Formula, Space group, System, Method, Remark, Result
gaseous InPhCl2⁻, -, "doublet, anion of: dichloro(phenyl)indium", ωB97X-D3(BJ), -, In–C interatomic distance (central atom to ligand) 2.192 Å; In–Cl interatomic distance (central atom to ligand) 2.452 Å; smallest angle subtended at indium by its carbon and chlorine neighbours 104 deg; largest ∠C–In–Cl 105 deg; ∠Cl–In–Cl 109 deg
amorphous In-Zn-O with In:Zn = 1:2, -, "O atom (bonded to 2 In and 2 Zn; 2.71 Å from the defect) at interstitial H (charge -1; as a hydroxyl; nearest metals In at 2.6 Å, Zn at 2.7 Å, In at 2.8 Å, Zn at 2.8 Å and Zn at 2.9 Å)", r²SCAN, "such values missed their lab check; a learned potential made the glass; metals trap two of the electrons, and in HSE06 such forms are almost never as stable as charge +1; includes a lasting rearrangement of the glass", ¹⁷O quadrupolar coupling constant C_Q 1.62 MHz; EFG asymmetry parameter η 0.26
Si(100)-(2×1):H with one H per dimer atom, -, "reaction Si-H* + Ru(dmbd)(CO)3 → Si-Ru(CO)3(dmbd·H)* (Ru(dmbd)(CO)3 = tricarbonyl(2,3-dimethylbutadiene)ruthenium), 1.18 nm² periodic slab model", rev-vdW-DF2//r²SCAN+rVV10, not checked against measurements, "final-state energy with products adsorbed, relative to reactants at infinite separation -0.20 eV"
gaseous La(OMe)2, -, name: dimethoxolanthanum, binary-encounter-Bethe (BEB) theory on Hartree-Fock orbitals with an ωB97M-V threshold, not checked against measurements; Hartree-Fock's electronic state may differ from DFT's, peak electron-impact TICS 15.0 Å²; electron energy at which the ionization cross section peaks 70 eV
"O-precovered Ru(0001) (θ_O = 0.25 ML, hcp hollows, 2×2) with F adsorbed at 15.9 atoms/nm²", -, "reaction 1/2 F2(g) → F(surface), in-plane supercell area: 1.01 nm2", r²SCAN+rVV10, "this method missed its lab check; a rebuilt layer, which a real surface needn't reach", "integral reaction energy at this coverage, averaged from zero coverage -2.61 eV; average ΔE of reaction over the coverage range from 11.9 per nm² to the present coverage -2.03 eV"
host O atom near the interface of a-HfO2 on a-InGa3Zn2O8, -, "1.0 Å into the amorphous HfO2 from interface 1, total charge +1, reaction: O-H → H on another O, sought towards the channel's middle", r²SCAN, one path at one site in one model; not checked against measurements, forward barrier height 0.16 eV; backward barrier 0.32 eV; reaction energy -0.16 eV
amorphous form of InGaZnO4, -, "O atom (neighbours In at 2.08 Å (which has 5 O), In at 2.12 Å (4 O), In at 2.38 Å (4 O); H at 2.25 Å; 2.16 Å from the defect) at an O vacancy holding one H (charge -1; as H on metal; the missing O was bonded to 3 In and 1 Ga; nearest metals In at 1.6 Å, In at 1.8 Å, In at 2.2 Å, Zn at 3.5 Å and Ga at 3.6 Å)", HSE06 ΔSCF on r²SCAN geometries, "not checked against measurements; a learned potential made the glass; metals trap two of the electrons, and in HSE06 such forms are almost never as stable as charge +1; without the cell's charged background, about 0.2 eV higher per unit of positive charge", core-electron binding energy shift ΔCEBE of O 1s from the O mean in the defect-free film -1.27 eV
the gas-phase oxidative addition Co(CO)3 + SiH2Cl2 → Co(SiH2Cl)Cl(CO)3, -, -, ωB97X-D3(BJ), -, interatomic distance of the former Si–Cl bond in the product 2.56 Å; Mayer bond order (MBO) of the cleaved Si–Cl bond in the product 0.35; r(Co–Si) for the bond formed in the product 2.28 Å; product Mayer bond order for the newly created Co–Si bond 0.74; r(Co–Cl) for the bond formed in the product 2.20 Å; product Mayer bond order for the newly created Co–Cl bond 0.76
methylated a-SiO2 (SiOCH model) with 2.8 Si-CH3 and 1.4 OH per nm², -, "tricarbonyl(trimethylenemethane)ruthenium adsorbed on a full inhibitor layer of butyltrihydroxysilane (bound by Si(nBu)(OH)3 → SiC4H11O3* + H*; 2.8 per nm²), in-plane cell area 1.45 nm², pressure of the gas 10 Pa", transition-state theory on optB88-vdW//r²SCAN+rVV10, not checked against measurements; one patch of a glass that a learned potential made; the slab may have a lower form; with estimated vibrations, "log₁₀ of the equilibrium fractional surface coverage of the undissociated molecule at 250 °C, reactions excluded -6.6"
amorphous Ga-Zn-O with Ga:Zn = 1:5, -, "O atom (bonded to 3 Zn; 2.68 Å from the defect) at an O vacancy (charge +2; the missing O was bonded to 1 Ga and 2 Zn; nearest metals Zn at 2.3 Å, Zn at 2.6 Å, Zn at 2.7 Å, Zn at 2.7 Å and Ga at 3.1 Å)", r²SCAN, such values missed their lab check; a learned potential made the glass; includes a lasting rearrangement of the glass, ¹⁷O quadrupolar coupling constant C_Q 4.14 MHz; EFG asymmetry parameter η 0.54
breakdown of CH2CCH already adsorbed on Al/Rh-terminated RhAl(110) into CH2C* and CH*, -, -, harmonic transition-state theory on rev-vdW-DF2, this method missed its lab check on barriers, "decadic logarithm of the forward rate coefficient in s⁻¹ at 200 °C -5.1; decadic logarithm of the forward rate coefficient in s⁻¹ at 300 °C -1.9; decadic logarithm of the forward rate coefficient in s⁻¹ at 400 °C 0.4; log10 of the reverse rate constant in s⁻¹ at 300 °C, per site at unit coverages 7.3"
Cu (copper), Fm-3m, "Ti_Cu–Cl_Cu defect pair, supercell of 108 sites, pair distance 4.58 Å, ideal sites 4.37 Å apart, 2 shared host neighbours", RPBE on rescaled r²SCAN geometries, the same calculation in r2SCAN missed its lab check on indium's pairs in Cu and Ag, binding energy (positive for attraction) 0.064 eV